Calculated properties

DFT-r2SCAN run on BaSr6Au3 [No. 11] finished: distance between the nearest strontium and gold atoms = 3.11 angstrom, distance between the nearest barium and gold atoms = 3.82 angstrom
r2SCAN+rVV10 run on AuSb2 [No. 58] finished: E_form = 0.0 eV per atom; vs experimental value: AuSb2 (Pa-3): formation enthalpy -19.46 kJ/mol, or -0.06723 eV/atom (298 K)
DFT-r2SCAN run on Mg2PdCu [No. 123] finished: E_form = -0.4 eV per atom
r2SCAN+rVV10 shifted to the HSE06 gap run on Ba2Ca2P2O [No. 139] finished: calculated optical absorption onset relative to Eg = 0.02 eV, direct absorption onset at α = 10 μm⁻¹ = 2.81 eV, direct optical absorption coefficient α at λ = 589 nm = 5.3 per μm, ideal solar cell efficiency η (thickness L = 0.5 μm, direct absorption) = 32.0 %
DFT-r2SCAN run on Zr2PtSi [Amm2] finished: worst-axis ρ0λ = 20.6 ×10⁻¹⁶ Ω m²
r2SCAN+U run on TlBe2VF8 [No. 148] finished: average Bader volume of Tl = 31.0 Å³, average Bader volume of Be = 1.3 Å³, average Bader volume of V = 7.7 Å³, average Bader volume of F = 14.9 Å³
r2SCAN+U run on Sr2YMn2GaO7 [No. 46] finished: volume per atom = 14 A^3/atom
DFT-r2SCAN run on Zr2AuGa3 [No. 8] finished: volume per atom = 18 A^3/atom